DFT (r2SCAN) predicts that a free-standing 0.61 nm diameter [111] nanowire of Al3Sc (Pm-3m) (12 atoms per repeat, as Al9Sc3) has a share of the bulk's bonds lost in the ideal cut (bonds of up to 3.47 Å) of 46 % and a share of undercoordinated atoms in the ideal cut of 100 %.